formula, space group, case, theory, result
Ca4Sn3Te7 (0001) surface, No. 166, -, r2SCAN+rVV10, ionisation energy 4.52 eV
Ni4In2RhRuO12, No. 146, -, DFT-r2SCAN, bulk modulus 190 GPa
Ba3SbBO3, No. 194, -, DFT-HSE06, computed E_g^dir 2.43 eV
ordered Hg0.75Zn0.25Te, No. 121, -, r2SCAN+rVV10, modulus of rigidity (G) 16 GPa; Young modulus 42 GPa
Ti29TaN31, No. 156, -, DFT-r2SCAN, heat of formation -1.87 eV atom⁻¹
Lu2CdSe4, Pnma, -, r2SCAN+rVV10, heat of formation -1.67 eV atom⁻¹
YAcGaN3, C2/c, -, r2SCAN+rVV10, volumetric mass density 7.81 g/cm^3; decomposition energy ΔE_d (compound minus competing phases) 102 meV/atom; atomisation energy per atom 5.57 eV atom⁻¹
MoPd, No. 129, -, DFT-PBEsol, net spin moment 0.00 μB per atom
AlMoO4, No. 12, -, DFT-HSE06, computed E_g^dir 2.24 eV; computed band-gap energy (incl. SOC) 2.17 eV
MgHf4N5, No. 87, -, DFT-r2SCAN, bulk modulus 258 GPa
Ta6MoN7, No. 174, "ion: H, by: interstitial, directions: 1", "r2SCAN (on a learned potential's structures, which DFT didn't relax again where its forces were small, with any size correction from that potential's own relaxations)", interstitial H migration barrier along the lowest-energy path 1.50 eV
Cu16CdZn7Si7PoTe32, No. 8, -, HSEsol, volumetric mass density 5.92 g/cm^3; decomposition energy ΔE_d (compound minus competing phases) 24 meV/atom